Within DFT-r2SCAN, Sc2ZrRh3Ge3 (scandium zirconium rhodium germanide) in Amm2 is found to have a shortest Rh–Ge distance of 2.52 angstrom, a shortest Sc–Ge distance of 2.77 angstrom and a shortest Zr–Ge distance of 2.79 angstrom.
Within DFT-r2SCAN, LaMg4Sn2 intermetallic in P42/mnm is found to have a shortest Mg–Sn distance of 2.90 angstrom and a shortest La–Sn distance of 3.42 angstrom.
Within DFT-r2SCAN, Mn3PdP2 (manganese palladium phosphide) in Pmc21 is found to have a shortest Mn–P distance of 2.29 angstrom and a shortest Pd–P distance of 2.39 angstrom.
Within DFT-r2SCAN, Fr5IrO6 (francium iridium oxide) in C2/m is found to have a shortest Ir–O distance of 1.91 angstrom and a shortest Fr–O distance of 2.89 angstrom.